According to r2SCAN+U, F6SrVZn (space group P312, No. 149) has an average second-order on-site IFC of Sr atoms of 121 N/m, an average second-order on-site IFC of Zn atoms of 181 N/m, an average second-order on-site IFC of V atoms of 267 N/m and an average second-order on-site IFC of F atoms of 100 N/m. According to HSE06 + SOC, electron transport in InMg2O6Ta (space group R3, No. 146) has a S (300 K, doping 1e+18 cm⁻³) of -603 uV/K, a S (300 K, doping 1e+19 cm⁻³) of -405 uV/K, a S (300 K, doping 1e+20 cm⁻³) of -214 uV/K and a S (300 K, doping 1e+21 cm⁻³) of -73 uV/K. According to HSE06 + SOC, electron transport in ClH3Li4O3 (space group P21/m, No. 11) has a S (300 K, doping 1e+18 cm⁻³) of -430 uV/K, a S (300 K, doping 1e+19 cm⁻³) of -237 uV/K and a S (300 K, doping 1e+20 cm⁻³) of -82 uV/K. According to HSE06 + SOC, electron transport in F6InY (space group Fm-3m, No. 225) has a (PF/τ)_max (300 K) of 3.3 ×10¹⁰ W/(m K² s), a (PF/τ)_max (600 K) of 9.1 ×10¹⁰ W/(m K² s) and a (PF/τ)_max (900 K) of 16 ×10¹⁰ W/(m K² s). At the r2SCAN + SOC level, electron transport in Be3O4Sr (space group P-62c, No. 190) shows a S (600 K, doping 1e+18 cm⁻³) of -496 uV/K, a S (600 K, doping 1e+19 cm⁻³) of -301 uV/K and a S (600 K, doping 1e+20 cm⁻³) of -127 uV/K. According to r2SCAN+rVV10, AsAuBa (space group P63/mmc, No. 194) has an average second-order on-site IFC of Ba atoms of 65 N/m, an average second-order on-site IFC of Au atoms of 67 N/m and an average second-order on-site IFC of As atoms of 95 N/m. According to DFT (r2SCAN), rubidium hexafluoroarsenate (space group R-3, No. 148) has a static relative permittivity of 5. According to DFT (r2SCAN), Bi3O9SbTi (space group P21, No. 4) has an E_hull of 5 meV/atom, an atomization energy per atom of 4.67 eV atom⁻¹, a crystal density of 8.37 g cm⁻³ and a SOC-corrected formation energy of -1.729 eV atom⁻¹.